Formula	Symmetry	System	Method	Surface formation energy [J/m^2]
C24H20BNa	I-42m, tetragonal	(100) facet, 2 H termination above 2 H, 2 C, 2 H, 2 C, 2 C and 2 C	r²SCAN+rVV10	0.1